First-principles data

Q: What does ωB97X-D3(BJ) give for gaseous PhCF3 (name: trifluoromethylbenzene)?
A: The bond length r(C-F) is 1.350 Å, the minimum bond length d_min(C–C) is 1.396 Å, the C-C bond length (max.) is 1.511 Å and the bond length r(C-H) is 1.093 Å.

Q: What does ωB97X-D3(BJ) give for gaseous CF3SF5 (name: trifluoromethylsulfur pentafluoride)?
A: The bond length r(C-F) is 1.324 Å, the S–C distance is 1.907 Å, the shortest S–F bond is 1.573 Å and the longest bonded S–F distance is 1.584 Å.

Q: What does ωB97X-D3(BJ) give for gaseous CH3CHF⁺ (singlet, cation of: 1-fluoroethyl radical)?
A: The bond length r(C-F) is 1.254 Å, the C–C distance is 1.430 Å, the shortest C–H bond is 1.088 Å and the longest bonded C–H distance is 1.106 Å.

Task: estimate the ωB97X-D3(BJ) result for gaseous CH2FCH2F⁺ (doublet, cation of: 1,2-difluoroethane).
Answer: bond length r(C-F) 1.292 Å, bond length r(C-H) 1.093 Å and C–C distance 1.914 Å

Q: What does ωB97X-D3(BJ) give for gaseous CF2=C=CF2⁻ (doublet, anion of: tetrafluoroallene)?
A: The bond length r(C-F) is 1.368 Å and the bond distance R(C-C) is 1.341 Å.

Q: What does ωB97X-D3(BJ) give for gaseous CF3O⁻ (singlet, anion of: trifluoromethoxy radical)?
A: The bond length r(C-F) is 1.427 Å and the C–O distance is 1.219 Å.

Q: What does ωB97X-D3(BJ) give for gaseous CH2FCH2F (name: 1,2-difluoroethane)?
A: The bond length r(C-F) is 1.387 Å, the bond length r(C-H) is 1.095 Å and the C–C distance is 1.505 Å.

Q: What does ωB97X-D3(BJ) give for gaseous CHF2CHF2 (name: 1,1,2,2-tetrafluoroethane)?
A: The bond length r(C-F) is 1.355 Å, the bond length r(C-H) is 1.094 Å and the C–C distance is 1.528 Å.